{"formula": "Y₃Au₃Sb₄(100) slab", "sg": "I4̄3d, #220", "case": "terminated by a half layer of Y₂Au₂ over 2 Sb", "xc": "r2SCAN", "surface energy [J/m²]": 1.04}
{"formula": "Sm2Co5Ga2", "sg": "R-3m", "case": "(0001) surface, ending in half a plane of Co over Sm", "xc": "r2SCAN", "surface energy [J/m²]": 1.39}
{"formula": "Ga₇AlO₁₂(001) slab", "sg": "P1̄, #2", "case": "terminated by O over 2 Ga, O and O", "xc": "r2SCAN", "surface energy [J/m²]": 1.66}
{"formula": "Mn₃Pd₇(010) slab", "sg": "C2/m, #12", "case": "terminated by Mn₃Pd₇ over Mn₃Pd₇", "xc": "r2SCAN", "surface energy [J/m²]": 1.70}
{"formula": "L21 Co₂MnSb(100) slab", "case": "terminated by a half layer of MnSb over 2 Co", "xc": "r2SCAN", "surface energy [J/m²]": 1.99}
{"formula": "C₈H₉CoNO₆(100) slab", "sg": "P1̄, #2", "case": "terminated by H (out of CH) over O, H, H, O, H, HN, O, CoH, C (out of CH) and HO", "xc": "r2SCAN+rVV10", "surface energy [J/m²]": 0.29}
{"formula": "Pd(SO4)2", "sg": "C2/m", "case": "(110) surface, ending in O over O and S", "xc": "r2SCAN+rVV10", "surface energy [J/m²]": 0.11}
{"formula": "ScHf₂Zr₃N₆(001) slab", "sg": "C2/m, #12", "case": "terminated by a half layer of Zr over 3 N", "xc": "r2SCAN", "surface energy [J/m²]": 3.00}